fcc elemental iron / LAK (remark: not the ground state) / net magnetic moment μ: 2.9 μB/atom; vs measured: Fe (fcc, Fm-3m): saturation moment per atom = 2.5 μB (film, metastable fcc, epitaxial, high-spin, lattice constant 3.65 A)
GaInSTe in Pmn2₁, orthorhombic, uniaxial strain ε = -3% along [100] / RPBE (remark: doubtful) / computed direct gap E_g,dir: 1.396 eV
RhAl (rhodium aluminide) in P3m1, trigonal / PBE / ρ_calc: 7.431 g/cm³ / nearest-neighbor distance averaged over all atoms: 2.531 Å / a-axis length: 2.879 Å / cell parameter along the c axis: 16.17 Å / mean bond length between the Rh site and its 12 nearest neighbours: 2.747 Å; vs measured: RhAl (Pm-3m): density = 8.1 g/cm³ (X-ray)
Zr₂LaNaO₆ in I-42m, tetragonal, (001) in-plane biaxial strain of +1.5% / PBE / a-axis length: 5.821 Å / cell parameter along the c axis: 8.316 Å / ρ_calc: 5.190 g/cm³ / nearest-neighbor distance averaged over all atoms: 2.200 Å / shortest Na–neighbor distance in the first coordination shell: 2.699 Å / longest Na–X distance (X = first-shell neighbor): 2.910 Å
KSr2AsI2 in P-6m2, on the lattice of RbSr2AsI2 / PET-OMAD-S (machine-learned potential) / frequency of the lowest Γ-point optical mode (negative values denote imaginary frequencies): 43.83 1/cm
WCu₂S₂Se₂ in Fmm2, orthorhombic, under an applied pressure of 4 GPa / GW (G0W0 from PBEsol) / computed direct gap E_g,dir: 1.822 eV
PbS₂ (lead disulfide) in I4/mcm, tetragonal, (100) in-plane biaxial strain of +1% / PBEsol / strain energy E_s: 0.769 meV per atom / ⟨σ_∥⟩ (tension positive): 0.587 GPa
VMo₂WS₈ in Pmm2, orthorhombic, (001) in-plane biaxial strain of +4.5%, no out-of-plane cell relaxation / LDA / DOS within ~0.4 eV of E_F: 0.247 states/eV per atom